{"formula": "an O vacancy near the interface of GeO2 on Ge(001)", "case": "3.5 Å into the amorphous GeO2 from interface 2, at a site bonded to 2 Ge", "xc": "r2SCAN", "remark": "one site in one model; one charge is only metastable; the same calculation in HSE06 missed its lab check", "defect level (+2/+1) above EV of germanium [eV]": -0.66, "defect level (+2/0) above EV of germanium [eV]": -0.86, "defect level (+1/0) above EV of germanium [eV]": -1.06, "defect level (0/-1) above EV of germanium [eV]": 0.59, "defect level (-1/-2) above EV of germanium [eV]": 0.85}